DFT results

An O atom (bonded to 1 In, 1 Ga and 1 Zn; 3.70 Å from the defect) at an O vacancy holding two H (charge +2; as one H on metal and a hydroxyl; the missing O was bonded to 2 In and 1 Ga; nearest metals Ga at 1.7 Å, In at 2.0 Å, In at 2.4 Å, Ga at 3.3 Å and Zn at 3.8 Å) in a-InGaZnO4 at a low density of 4.75 g/cm³ was studied in r2SCAN meta-GGA (remark: not checked against measurements; a learned potential made the glass; without the cell's charged background, about 0.2 eV higher per unit of positive charge; with the core hole its sign may differ), where its initial-state chemical shift of the O 1s binding energy from its mean in the defect-free film equals 0.16 eV and its initial-state O 1s core-level binding energy shift relative to the same atom in the defect-free structure equals 0.19 eV. An O atom (bonded to 3 In; 1.91 Å from the defect) at interstitial H (charge +1; as a hydroxyl; nearest metals In at 2.3 Å, In at 2.5 Å, In at 2.6 Å, Ga at 2.6 Å and In at 3.2 Å) in amorphous In-Ga-Zn oxide (In:Ga:Zn = 5:1:3) was studied in r2SCAN meta-GGA (remark: not checked against measurements; a learned potential made the glass; without the cell's charged background, about 0.2 eV higher per unit of positive charge; with the core hole its sign may differ), where its initial-state chemical shift of the O 1s binding energy from its mean in the defect-free film equals -0.21 eV and its initial-state O 1s core-level binding energy shift relative to the same atom in the defect-free structure equals 0.40 eV. Within r2SCAN meta-GGA, an O atom (bonded to 1 In and 3 Zn; 3.88 Å from the defect) at interstitial H (charge -1; as a hydroxyl; nearest metals Ga at 2.4 Å, Zn at 2.4 Å, Zn at 2.6 Å, Zn at 2.7 Å and Zn at 2.9 Å) in amorphous mixed oxide of indium, gallium and zinc in the atomic proportions 2:1:2 (remark: not checked against measurements; a learned potential made the glass; metals trap two of the electrons, and in HSE06 such forms are almost never as stable as charge +1; includes a lasting rearrangement of the glass; without the cell's charged background, about 0.2 eV higher per unit of positive charge; with the core hole its sign may differ) is found to have an initial-state chemical shift of the O 1s binding energy from its mean in the defect-free film of -0.46 eV and an initial-state O 1s core-level binding energy shift relative to the same atom in the defect-free structure of -0.36 eV. Within r2SCAN meta-GGA, an O atom (bonded to 4 In; 3.13 Å from the defect) at interstitial H (charge -1; as a hydroxyl; nearest metals Zn at 2.3 Å, In at 2.5 Å, In at 2.6 Å, In at 2.6 Å and In at 2.8 Å) in amorphous mixed oxide of indium, gallium and zinc in the atomic proportions 4:1:1 (remark: not checked against measurements; a learned potential made the glass; it may ionize in a larger cell; metals trap two of the electrons, and in HSE06 such forms are almost never as stable as charge +1; without the cell's charged background, about 0.2 eV higher per unit of positive charge; with the core hole its sign may differ) is found to have an initial-state chemical shift of the O 1s binding energy from its mean in the defect-free film of -0.27 eV and an initial-state O 1s core-level binding energy shift relative to the same atom in the defect-free structure of 0.06 eV.